Calculated properties

When CaYNi4Si4 (space group Cmmm) is calculated with r2SCAN, the formation enthalpy is -0.76 eV atom⁻¹.
When Mg11Ti3O14 (space group R3) is calculated with r2SCAN, the max. atomic moment is 0.40 μB, the saturation magnetization is 0.00 T and the FM stabilisation energy against the most favourable competing order is -11 meV per magnetic atom.
When the (311) facet of HfTa2C2 (space group Fddd) is calculated with r2SCAN, the surface formation energy is 2.90 J/m2.
When W2O7 (space group I-4) is calculated with HSE06, on the structure from r2SCAN, of the electrons alone, at long wavelengths, the real part of the refractive index is 2.051 and the optical anisotropy Δn is 0.005.